Task: estimate the PBEsol result for a neutral missing Si atom (v_Si) in C₄SiTa₃ in P4̄3m, no. 215 (supercell of 32 atoms).
Answer: density of states within about 0.4 eV of the Fermi level 0.471 states/eV per atom

Q: What does PBEsol give for a neutral lattice vacancy (v_Pd) in fcc palladium (supercell of 27 atoms) (remark: doubtful)?
A: The density of states within about 0.4 eV of the Fermi level is 1.642 states/eV per atom.

Task: estimate the LDA result for a (110)-cut slab of boron phosphide (BP) (thickness ≈ 8 Å, N substituted for the outermost P).
Answer: electron affinity 4.8 eV

Task: estimate the LDA result for GaAlSb2 in R3m.
Answer: formation energy -0.2 eV per atom